uncovered (111) face of Y2O3 in its bixbyite form, surface Y atom (bonded to 5 O, and to O of the adsorbate; 0.8 Å below the adsorbate-free surface's top heavy atom) beside reacted hexafluoroacetylacetone (enol) (split into C5HF6O2 (on Y) and H (on O)), surface coverage 0.52 nm⁻² | r2SCAN ΔSCF on r2SCAN+rVV10 geometries (remark: its lab check passed, but had no case like this; its calibration, in a metal, may not carry over; other products may be lower; less sure for a transition metal in a compound) | E_B(Y 3d5/2) (adsorbate-free surface E_vac = 0, calibrated to one experimental line): 161.22 eV